DFT results

Formula; Symmetry; System; Theory; Remark; Result
LaOsGe3; I4mm; Sn substituting for Ge (6-fold site), 16.7% Sn; r²SCAN; -; density of states within about 0.4 eV of the Fermi level 0.367 states/eV per atom
PbSnRu2O6; R3; -; PBEsol; doubtful: it relaxed to a cell whose proportions differ from the given one's by over 8%; "density of states within about 0.4 eV of the Fermi level 0.685 states/eV per atom; spin polarisation near the Fermi level -4.60 %; largest spin moment on one atom 0.118 μB"
SrFe2P4; I4/mmm; sulfur replacing phosphorus (S_P), 1/16 substitution; SG4; -; density of states within about 0.4 eV of the Fermi level 0.569 states/eV per atom
Sr4CaAl9; R-3m; gallium replacing aluminum (Ga_Al) (site 1 of 3), with 11.1% gallium; PBEsol; -; density of states within about 0.4 eV of the Fermi level 0.466 states/eV per atom
Ti7Cu3Al4; P4mm; niobium replacing titanium (Nb_Ti) (site 3 of 7), with 14.3% niobium; MS1; -; density of states within about 0.4 eV of the Fermi level 0.831 states/eV per atom
TiCu2; Fd-3m; magnesium replacing titanium (Mg_Ti), 1/8 substitution; PBEsol; -; "density of states within about 0.4 eV of the Fermi level 1.025 states/eV per atom; spin polarisation near the Fermi level 25.07 %; net spin moment of the cell 10.37 μB; largest spin moment on one atom 1.128 μB"
Ca3La2; R-3m; neutral vacant lanthanum site (Va_La), 35 atoms per supercell; LDA; -; density of states within about 0.4 eV of the Fermi level 1.376 states/eV per atom
B1 InP; -; antimony replacing phosphorus (Sb_P), 1/16 substitution; r²SCAN; -; density of states within about 0.4 eV of the Fermi level 0.460 states/eV per atom